Formula	Case	Functional	Remark	Largest C-H bond length change, adsorbed minus free molecule [Å]
W(NtBu)2(NMe2)2 adsorbed on bare Ru(0001)	coverage 0.63 per nm², intact	r2SCAN+rVV10	partly dissociated, with a bond stretched by over 18%; at best metastable, as a reacted form is lower in r2SCAN+rVV10	0.042
HfCp2Cl2 adsorbed on bare β-Mo2N(001)	coverage 0.69 per nm², intact	r2SCAN+rVV10	the surface is metastable, as it has a lower form; at best metastable, as a reacted form is lower in r2SCAN+rVV10	0.039